Computed values

formula  symmetry  case  method  work function Φ [eV]
NiTi2P5  #62  (001)-oriented surface, terminated by P over P and Ti  r2SCAN  4.8